Computed values

Q: What does PBEsol give for LiRhTl2 [Fm-3m, cubic]?
A: The formation energy from the elements is -0.15 eV per atom.

Task: estimate the r2SCAN result for RbMn3O6 [Cm].
Answer: mean atomic volume 14.6 Å³ per atom